At the r²SCAN+rVV10 level, atomic O adsorbed on amorphous InGaZnO4 with 6.9 OH per nm² (coverage 0.86 per nm²) (remark: one small patch, and a learned potential made the glass; the surface is metastable, as it has a lower form; a bond of the surface opens) shows a shortest O-Ga bond length between adsorbate and surface of 1.87 Å and a shortest bond length between adsorbate O and surface O of 1.49 Å.